Si-I, Au–F complex (Au_{Si}–F_{i}), μ_tot(q = 0) = 2 μB, μ_tot(q = -1) = 1 μB / HSE06 (remark: it has rearranged away from the named sites; the spin is unsure) / mass-weighted displacement ΔQ between the charge states (0/-1): 7.10 amu^½ Å / largest displacement of an atom between the charge states (0/-1): 0.78 Å
pristine monoclinic ZrO2(-111), surface Zr atom (bonded to 6 O and H; 1.3 Å below the adsorbate-free surface's top heavy atom) beside intact adsorbed HfCp(NMe2)3, surface concentration Γ = 0.75 nm⁻² / r²SCAN+rVV10 / shortest bond length Zr-O: 2.05 Å / longest bond length Zr-O: 2.25 Å / bond length Zr-H: 2.34 Å
beta-Si3N4, P atom occupying a N lattice site, N site surrounded by 3 Si atoms averaging 1.73 Å away, m_tot(q = +2) = 0 μB, m_tot(q = +1) = 1 μB / HSE06 + one-dimensional multiphonon theory (remark: one charge is never the lowest (negative U); such values missed their lab check badly, and real capture can be far faster) / direct multiphonon capture cross-section at 300 K (hole capture at charge +1): 6.3e-18 cm² / direct multiphonon capture cross-section at 150 K (hole capture at charge +1): 4.7e-19 cm² / direct multiphonon capture cross-section at 450 K (hole capture at charge +1): 2e-17 cm² / direct multiphonon capture coefficient at 300 K (hole capture at charge +1): 7.3e-11 cm³/s / activation energy of the capture cross-section near 300 K (hole capture at charge +1): 0.08 eV
amorphous In-Ga-Zn oxide (In:Ga:Zn = 4:1:1), In atom (bonded to 5 O; 2.50 Å from the defect) at interstitial H (charge +1; as a hydroxyl; nearest metals In at 2.5 Å, In at 2.6 Å, In at 2.8 Å, Ga at 3.1 Å and In at 3.1 Å) / LAK on r²SCAN geometries (remark: such values missed their lab check, which had only other elements; a learned potential made the glass) / quadrupole coupling C_Q of ¹¹⁵In: 83 MHz
a-InGaZnO (In:Ga:Zn = 3:1:2), O atom (bonded to 2 In and 1 Ga at 1.83 to 2.14 Å), melt-quench model no. 5, without defects / HSE06 on r²SCAN geometries (remark: such values missed their lab check; a learned potential made the glass) / quadrupole coupling C_Q of ¹⁷O: 5.01 MHz
amorphous In-Ga-Zn oxide (In:Ga:Zn = 2:3:1), O atom (neighbours Ga at 1.83 Å (which has 5 O), Ga at 1.93 Å (5 O), In at 2.15 Å (5 O); 1.93 Å from the defect) at an O vacancy holding one H (charge -1; as H on metal; the missing O was bonded to 1 In and 2 Ga; nearest metals Ga at 1.6 Å, Ga at 2.2 Å, In at 2.5 Å, Ga at 2.7 Å and Ga at 3.5 Å) / LAK on r²SCAN geometries (remark: such values missed their lab check; a learned potential made the glass; it may ionize in a larger cell; metals trap two of the electrons, and in HSE06 such forms are almost never as stable as charge +1) / quadrupole coupling C_Q of ¹⁷O: 4.90 MHz / field-gradient asymmetry η: 0.59
aqueous conversion of [Sb(C4H4O6)(OH)(H2O)] (seesaw, singlet, ligand bound by 1 alcohol O and 1 carboxyl O, protonated at alcohol O and carboxyl O) to [Sb(C4H3O6)(H2O)] (seesaw, singlet, ligand bound by 2 alcohol O and 1 carboxyl O, protonated at carboxyl O), balanced by liquid water; ligand, in any protonation state: L-tartrate / r²SCAN-D4/SMD//B3LYP-D4 with no outer waters (remark: not checked against measurements) / standard Gibbs energy change at 25 °C: 10.0 kJ/mol
amorphous Ga-Zn oxide (Ga:Zn = 2:1), O atom (bonded to 2 Ga; 1.45 Å from the defect) at interstitial H (charge +1; as a hydroxyl; nearest metals Ga at 2.2 Å, Ga at 2.3 Å, Ga at 2.6 Å, Ga at 2.8 Å and Ga at 3.4 Å) / r²SCAN (remark: such values missed their lab check; a learned potential made the glass) / quadrupole coupling C_Q of ¹⁷O: -5.11 MHz / field-gradient asymmetry η: 0.76
BBB(ads) → B2(ads) + B(ads) on Si-terminated NiSi2(111) / RPBE//rev-vdW-DF2 (remark: the surface itself rearranges; the top lies below the separated reactants or products) / activation barrier from the adsorbed reactant: 0.85 eV
polar orthorhombic (Pca21) HfO2 with Ti on 12.5% of the cation sites, stress-free, one quasi-random Hf28Ti4O64 cell, uniform polarization reversal with oxygen crossing the cation planes, through Pbcm / PBEsol (remark: not checked against measurements) / switching barrier: 134.7 meV per formula unit / energy of the reversed state relative to the start, with the dopants left in place: -0.2 meV per formula unit / spontaneous polarization (half the charge switched along c): 69.0 μC/cm²
Rh(111) with 4.0×10¹⁴ Br/cm² on its terrace, etch step *RhBr + *Br → RhBr2(g) (the Rh is an adatom, and takes Br from the terrace), simulation cell with a 0.99 nm² cross-section parallel to the surface / transition-state theory on rev-vdW-DF2//r²SCAN+rVV10 (remark: not checked against measurements; a higher saddle may lie on the way; another form of the site takes a further ligand with no barrier; its electronic state is in doubt; r2SCAN+rVV10's magnetism here may be an artefact; the products lie above the transition state) / log10 of the rate constant of crossing the barrier in s⁻¹ (25 °C): 10.3 / log10 of the rate constant of crossing the barrier in s⁻¹ (250 °C): 11.2 / log10 of the rate constant of crossing the barrier in s⁻¹ (600 °C): 11.6
reduced-density amorphous InGaZnO4 (ρ = 5.53 g cm⁻³), O atom (bonded to 1 In, 1 Ga and 1 Zn; 3.40 Å from the defect) at an O vacancy (charge 0; the missing O was bonded to 2 In, 1 Ga and 1 Zn; nearest metals Ga at 1.4 Å, Zn at 1.6 Å, In at 2.5 Å, In at 2.9 Å and Ga at 3.1 Å) / r²SCAN (remark: not checked against measurements; a learned potential made the glass; with the core hole its sign may differ) / initial-state O 1s binding-energy shift (relative to its element's mean in the defect-free film): 0.08 eV / initial-state O 1s binding-energy shift (relative to the same atom without the defect): -0.17 eV